## CdHgZnS3 (cadmium mercury zinc sulfide) [P21], Sn_{Hg} center, substitution level 1/6
r2SCAN results
a-axis length: 7.063 angstrom
b lattice parameter: 6.636 angstrom
cell length c: 7.035 angstrom
average bond length at the dopant site (4 nearest neighbors): 2.755 angstrom
ΔV/V (per-atom volumes): 1.373 %

## RbK3Au2P2 (rubidium potassium gold phosphide) [Pm]
r2SCAN results
a-axis length: 6.142 angstrom
b lattice parameter: 6.258 angstrom
cell length c: 6.261 angstrom